DFT results

r2SCAN predicts that rhombohedral Al₅N₄Sb (No. 160) has an energy of formation of -1.16 eV/atom. optB88-vdW gives monoclinic CaZnAl (No. 12) (remark: doubtful: it includes the strain energy of another functional's geometry) an energy of formation of -0.40 eV/atom. PBEsol predicts that tetragonal AlLaPt (No. 129) has an energy of formation of -0.98 eV/atom. r2SCAN gives triclinic HfZr₃O₈ (No. 1) an energy of formation of -3.76 eV/atom. PBEsol gives triclinic AgAuCd₂Ga₂Te₆ (No. 1) (remark: doubtful: it relaxed to a cell whose proportions differ from the given one's by over 8%) an energy of formation of -0.24 eV/atom. PBEsol predicts that trigonal In₃Al₃P₅Sb (No. 156) has an energy of formation of -0.28 eV/atom. MACE-MPA-0 (machine-learned potential) predicts that monoclinic Sn₂SSe (No. 12) has an energy of formation of -0.42 eV/atom. PBEsol gives orthorhombic WMoRu₃Ag₃ (No. 38) an energy of formation of 0.39 eV/atom. r²SCAN+SOC predicts that hexagonal Ti₄ZnC₂P (No. 187) has an energy of formation of -0.89 eV/atom. PBEsol gives trigonal Cs₂RbBr₃ (No. 164) an energy of formation of -1.89 eV/atom. r2SCAN gives trigonal BaScCu₂Ge₂ (No. 164) an energy of formation of -0.61 eV/atom. rMS-RPBEl gives tetragonal Ag₄SnSb (No. 123) an energy of formation of 0.02 eV/atom. SCAN gives monoclinic Ag₄Sn (No. 12) (remark: doubtful: it includes the strain energy of another functional's geometry) an energy of formation of 0.02 eV/atom. HSE06 gives monoclinic SiGeO₄ (No. 8) an energy of formation of -2.29 eV/atom. PBEsol gives cubic SrCaPtAu (No. 216) an energy of formation of -0.71 eV/atom. PBEsol predicts that trigonal Ag₃AuSn₂ (No. 164) has an energy of formation of 0.03 eV/atom. r2SCAN predicts that monoclinic YCuTe₂ (No. 10) has an energy of formation of -1.07 eV/atom. r2SCAN gives TiSiC2 (P-4m2) an energy of formation of -0.19 eV/atom. HSE06 predicts that Rh3Pt (I4/mmm) has an energy of formation of -0.02 eV/atom. r²SCAN+rVV10 gives Hf2CoCu (Fm-3m) an energy of formation of -0.18 eV/atom. PBEsol predicts that tetragonal Y₄PdZn (No. 123) has an energy of formation of -0.38 eV/atom. vdW-DF3-opt1 predicts that tetragonal Ca₂PtGaN (No. 123) has an energy of formation of -0.67 eV/atom. r²SCAN+D3(BJ)-ATM predicts that rhombohedral Cu₂In (No. 160) has an energy of formation of 0.23 eV/atom. In experiments on Cu2In (η, P63/mmc), the formation enthalpy is -24 kJ/mol. rev-vdW-DF2 predicts that Ga3Al2P2Sb3 (R3m) (remark: doubtful: it includes the strain energy of another functional's geometry) has an energy of formation of -0.25 eV/atom. PET-OMat-S (machine-learned potential) gives BeZnSi2Sb3P (P1) an energy of formation of -0.01 eV/atom. RPA@r²SCAN gives NbMoS2Se2 (P-6m2) an energy of formation of -0.99 eV/atom. r²SCAN+SOC predicts that trigonal ZnHg₅Se₄Te₂ (No. 156) has an energy of formation of -0.30 eV/atom. PET-MAD-S 1.6 (machine-learned potential) gives tetragonal BaSiN₂ (No. 122) an energy of formation of -1.30 eV/atom. vdW-DF-cx gives orthorhombic Ca₂VO₃ (No. 71) (remark: doubtful: it includes the strain energy of another functional's geometry) an energy of formation of -2.79 eV/atom. TM predicts that rhombohedral Sr₂AgP (No. 166) has an energy of formation of -0.56 eV/atom. vdW-DF-cx predicts that monoclinic Pb₄Sn₂SeSTe₄ (No. 8) (remark: doubtful: it includes the strain energy of another functional's geometry) has an energy of formation of -0.42 eV/atom. PBEsol+D3(BJ) gives SrMgO2 (P4/nmm) an energy of formation of -2.92 eV/atom.